According to HSE06 hybrid DFT, Ca2Cu6Pt7AuO24 in P-1 has a calculated density of 9.52 g/cc and a signed distance to the hull of all other phases (positive above) of 88 meV atom⁻¹.